Computed values

When the W(Mo) defect (site 2 of 4) in trigonal Mo2Ru3Co2 (P3m1) (dopant: W, 25%) is calculated with optB88-vdW, the electronic DOS in a window of about ±0.4 eV centered on the Fermi energy is 1.071 states/eV per atom, the spin polarization P close to the Fermi level is -6.59 %, the total magnetic moment per cell is 3.748 μ_B and the largest local magnetic moment (spin contribution) is 1.431 μ_B.

When the orthorhombic perovskite cadmium metastannate (100) surface (8.4 Å thick) is calculated with DFT (r2SCAN), the specific surface energy is 1.38 J m-2.

We ran r2SCAN+SOC on the neutral Va(Pb) defect (site 1 of 2) in rhombohedral Mg2Pb2SnS5 (R3m) (30-atom host supercell, chemical potentials taken from the elemental phases) (remark: doubtful: it includes the strain energy of another functional's geometry) and found that its E_form is 0.53 eV.

We ran DFT (r2SCAN) on the tetragonal Pb4CdS5 (110) surface (I4) (12.9 Å thick) and found that its electron affinity (EA) is 2.98 eV.

We ran DFT (LDA) on the tetragonal PtAu5Ag4 (101) surface (P4/mmm) (11.3 Å thick) and found that its electron work function is 4.95 eV.

When hexagonal ScTe (scandium monotelluride) (P6_3/mmc) is calculated with TM, the electronic DOS in a window of about ±0.4 eV centered on the Fermi energy is 0.640 states/eV per atom.

When the neutral Va(Si) defect (site 3 of 7) in rhombohedral GeSi11 (R3) (periodic cell with 48 atoms) is calculated with DFT (r2SCAN), the average outward displacement of the defect's nearest neighbors is -0.134 Å and the maximum host-atom displacement is 0.192 Å.

When the Ta(In) defect in thortveitite-type indium pyrosilicate (1 in every 6 substituted) is calculated with GW (G₀W₀@r2SCAN), the calculated maximum bandgap in the neighbourhood of the Fermi energy is 2.761 eV and the calculated occupied-unoccupied gap is 2.344 eV.